{"compound": "Zr6NiTe2", "space_group": "P-62m", "method": "DFT-PBE", "density of states within about 0.2 eV of the Fermi level [states/eV per atom]": 0.623}
{"compound": "LaGa2", "space_group": "P6/mmm, no. 191", "system": "+1.5% (0001) biaxial strain, out-of-plane dimension fixed", "method": "DFT-r2SCAN", "density of states within about 0.2 eV of the Fermi level [states/eV per atom]": 0.459, "mean Fermi velocity [10⁵ m/s]": 5.198, "energy relative to the unstrained cell [meV/atom]": 6.472, "mean in-plane stress, positive in tension [GPa]": 2.866}
{"compound": "PtNiSi4", "space_group": "R-3m", "system": "at 2 GPa", "method": "rVV10", "density of states within about 0.2 eV of the Fermi level [states/eV per atom]": 0.322}
{"compound": "VSn2S6", "space_group": "P-3m1", "system": "at 1 GPa", "method": "DFT-r2SCAN", "remark": "doubtful: the average over energy may be far from the value at the Fermi level itself, and can even change the other way", "density of states within about 0.2 eV of the Fermi level [states/eV per atom]": 0.280}
{"compound": "IrPtCoAl3", "space_group": "P4mm, no. 99", "method": "DFT-PBE", "density of states within about 0.2 eV of the Fermi level [states/eV per atom]": 0.375}
{"compound": "SnSTe", "system": "nanosheet, +1% in-plane biaxial strain", "method": "DFT-PBE", "density of states within about 0.2 eV of the Fermi level [states/eV per atom]": 0.232, "energy relative to the unstrained cell [meV/atom]": 1.485, "mean in-plane stress, positive in tension [N/m]": 1.212}
{"compound": "Sr2TiNbO6", "space_group": "P4/mmm", "system": "-1.6% biaxial strain in the (110) plane", "method": "WC", "density of states within about 0.2 eV of the Fermi level [states/eV per atom]": 0.203, "energy relative to the unstrained cell [meV/atom]": 8.926, "mean in-plane stress, positive in tension [GPa]": -7.360}
{"compound": "GePb2", "space_group": "P-3m1, no. 164", "method": "DFT-PBEsol", "density of states within about 0.2 eV of the Fermi level [states/eV per atom]": 0.233}
{"compound": "VSSe", "space_group": "P-6m2, no. 187", "system": "in the ferromagnetic phase", "method": "WC", "density of states within about 0.2 eV of the Fermi level [states/eV per atom]": 0.519, "spin polarisation near the Fermi level [%]": -25.11, "largest spin moment on one atom [μB]": 0.915}
{"compound": "Co3Ge2S2", "space_group": "R-3m, no. 166", "system": "+1.2% [0001] uniaxial strain", "method": "DFT-PBEsol", "density of states within about 0.2 eV of the Fermi level [states/eV per atom]": 0.661, "spin polarisation near the Fermi level [%]": 7.60, "largest spin moment on one atom [μB]": 0.077, "energy relative to the unstrained cell [meV/atom]": 1.315, "uniaxial stress, positive in tension [GPa]": 2.387}
{"compound": "TiTaRu2", "space_group": "Fm-3m, no. 225", "system": "at the lattice parameters of TiTaMo2", "method": "DFT-PBE", "remark": "doubtful", "density of states within about 0.2 eV of the Fermi level [states/eV per atom]": 0.982}
{"compound": "TiTa2Nb2N5", "space_group": "R3m", "method": "DFT-r2SCAN", "density of states within about 0.2 eV of the Fermi level [states/eV per atom]": 0.443}
{"compound": "full-Heusler VCo2Si", "method": "vdW-DF-cx", "density of states within about 0.2 eV of the Fermi level [states/eV per atom]": 1.230, "mean Fermi velocity [10⁵ m/s]": 1.782, "spin polarisation near the Fermi level [%]": 3.27, "largest spin moment on one atom [μB]": 0.919}
{"compound": "rock salt HfN", "space_group": "Fm-3m, no. 225", "method": "DFT-PBE", "density of states within about 0.2 eV of the Fermi level [states/eV per atom]": 0.300, "mean Fermi velocity [10⁵ m/s]": 11.01}
{"compound": "AgZr2", "space_group": "I4/mmm", "method": "DFT-PBEsol", "density of states within about 0.2 eV of the Fermi level [states/eV per atom]": 0.645, "mean Fermi velocity [10⁵ m/s]": 4.174}
{"compound": "HfVSiGe", "space_group": "Pmm2, no. 25", "system": "+3.6% (001) biaxial strain, out-of-plane dimension fixed", "method": "DFT-r2SCAN", "density of states within about 0.2 eV of the Fermi level [states/eV per atom]": 0.519}
{"compound": "CrAlB3", "space_group": "Cm", "system": "-3% biaxial strain in the (001) plane, other dimensions held", "method": "DFT-PBEsol", "remark": "doubtful", "density of states within about 0.2 eV of the Fermi level [states/eV per atom]": 0.168, "energy relative to the unstrained cell [meV/atom]": 31.31}
{"compound": "RuNbO4", "space_group": "Cmmm, no. 65", "method": "DFT (LDA)", "density of states within about 0.2 eV of the Fermi level [states/eV per atom]": 0.672, "spin polarisation near the Fermi level [%]": -35.28, "largest spin moment on one atom [μB]": 0.515}
{"compound": "InFeO3", "space_group": "P63/mmc", "system": "+3.6% shear strain between [0001] and [11-20]", "method": "DFT (LDA)", "density of states within about 0.2 eV of the Fermi level [states/eV per atom]": 0.655, "spin polarisation near the Fermi level [%]": -83.85, "largest spin moment on one atom [μB]": 2.198, "energy relative to the unstrained cell [meV/atom]": 4.088, "shear stress [GPa]": 3.346}
{"compound": "W3Mo5", "space_group": "C2, no. 5", "method": "DFT-PBEsol", "density of states within about 0.2 eV of the Fermi level [states/eV per atom]": 0.568}
{"compound": "MoSi2-type Hf2Cu", "space_group": "I4/mmm", "method": "DFT-r2SCAN", "density of states within about 0.2 eV of the Fermi level [states/eV per atom]": 0.456, "mean Fermi velocity [10⁵ m/s]": 3.883}
{"compound": "HfTi3Si3Ge", "space_group": "Pm, no. 6", "method": "LAK", "density of states within about 0.2 eV of the Fermi level [states/eV per atom]": 0.252}
{"compound": "VRuSi", "space_group": "P31m, no. 157", "method": "DFT (LDA)", "remark": "doubtful: the average over energy may be far from the value at the Fermi level itself, and can even change the other way", "density of states within about 0.2 eV of the Fermi level [states/eV per atom]": 1.099}
{"compound": "Re3Fe3Pt2", "space_group": "Amm2", "system": "-3% uniaxial strain along [001]", "method": "DFT-PBE", "density of states within about 0.2 eV of the Fermi level [states/eV per atom]": 0.780, "spin polarisation near the Fermi level [%]": 29.69, "largest spin moment on one atom [μB]": 1.986}